Computed values

r2SCAN gives a (10-13)-oriented PrZn2P2 surface [No. 164] a surface energy of 0.63 J/m².

r2SCAN+rVV10 gives aluminum arsenite (AlAsO3) [No. 62] a volume of 9.8 Å³ per atom.